{"compound": "initially bare cubic TaN(100) with 7.8 N per nm² removed and 3 F put in place of each", "system": "0.77 nm² cell", "method": "r2SCAN+rVV10", "remark": "a rebuilt layer, which a real surface needn't reach; from a provisional projection; r2SCAN+rVV10's magnetism here may be an artefact; the slab may be too thin; the starting surface has a lower form", "ICOHP(F-Ta), mean for added F bonded to 2 Ta [eV]": -3.65, "mean BO(F–Ta) by ICOBI, added F bonded to 2 Ta": 0.38}